formula & case & functional & remark & result \\
\hline
gas-phase reaction P(OH) → P + OH & - & ωB97M(2)//PBE0-D3(BJ) & not checked against measurements & bond dissociation enthalpy at 298 K 361.4 kJ/mol \\
the gas-phase reaction WMeF5 → WF5 + Me & - & ωB97M-V//PBE0-D3(BJ) & - & bond dissociation enthalpy at 298 K 190.1 kJ/mol; Gibbs energy of reaction at 298 K and 1 bar 141 kJ/mol; Gibbs energy of reaction at 500 K and 1 bar 108 kJ/mol; Gibbs energy of reaction at 700 K and 1 bar 75 kJ/mol \\
gas-phase reaction Ga(iPr-fmd)3 → Ga(iPr-fmd)2 + iPr-fmd & iPr-fmd: N,N'-diisopropylformamidinato & r2SCAN-D4//PBE0-D3(BJ) & not checked against measurements & bond dissociation enthalpy at 298 K 336.4 kJ/mol \\
gas-phase reaction B(NMe2)2(OiPr) → B(NMe2)(OiPr) + NMe2 & - & CCSD(T)//PBE0-D3(BJ) & not checked against measurements & bond dissociation enthalpy at 298 K 453.7 kJ/mol \\
gas-phase reaction Sb(iPr)Cl2 → SbCl2 + iPr & - & CCSD(T)//PBE0-D3(BJ) & - & bond dissociation enthalpy at 298 K 232.7 kJ/mol \\
gas-phase reaction Ni(allyl)2 → Ni(allyl) + allyl & - & PBE0-D3(BJ) & not checked against measurements & bond dissociation enthalpy at 298 K 320.0 kJ/mol; reaction entropy at 298 K and 1 bar 202 J/(mol K) \\
the gas-phase reaction ReO3(OH) → ReO3 + OH & - & PBE0-D3(BJ) & not checked against measurements & bond dissociation enthalpy at 298 K 437.1 kJ/mol; reaction entropy at 298 K and 1 bar 152 J/(mol K) \\
gas-phase reaction AlMe2Et → AlMeEt + Me & - & ωB97M(2)//PBE0-D3(BJ) & not checked against measurements & bond dissociation enthalpy at 298 K 351.0 kJ/mol \\
gas-phase reaction AlH3(SMe2) → AlH3 + Me2S & - & CCSD(T)//PBE0-D3(BJ) & - & bond dissociation enthalpy at 298 K 86.9 kJ/mol \\
gas-phase reaction Ir(Me-amd)(chd) → Ir(Me-amd) + chd & Me-amd: N,N'-dimethylacetamidinato, chd: 1,3-cyclohexadiene & PBE0-D3(BJ) & not checked against measurements & bond dissociation enthalpy at 298 K 413.4 kJ/mol; reaction entropy at 298 K and 1 bar 201 J/(mol K) \\
the gas-phase reaction Li(guan) → Li + guan & guan: N,N'-diisopropyl-2-dimethylamidoguanidinato & CCSD(T)//PBE0-D3(BJ) & not checked against measurements; the program warned about an electronic state & bond dissociation enthalpy at 298 K 386.9 kJ/mol \\
gas-phase reaction PbMe4 → PbMe3 + Me & - & r2SCAN-D4//PBE0-D3(BJ) & - & bond dissociation enthalpy at 298 K 208.4 kJ/mol \\
gas-phase reaction BiH2(nPr) → BiH2 + nPr & - & CCSD(T)//PBE0-D3(BJ) & not checked against measurements & bond dissociation enthalpy at 298 K 198.0 kJ/mol \\
gas-phase reaction IrCp(CO)(CNMe) → IrCp(CNMe) + CO & CNMe: methyl isocyanide & r2SCAN-D4//PBE0-D3(BJ) & not checked against measurements; a ground state's spin is unsure & bond dissociation enthalpy at 298 K 307.7 kJ/mol \\
gas-phase reaction HfCl4(OH2) → HfCl4 + H2O & - & r2SCAN-D4//PBE0-D3(BJ) & not checked against measurements & bond dissociation enthalpy at 298 K 60.9 kJ/mol \\
the gas-phase reaction SiF4(PMe3) → SiF4 + PMe3 & - & r2SCAN-D4//PBE0-D3(BJ) & not checked against measurements & bond dissociation enthalpy at 298 K 27.2 kJ/mol \\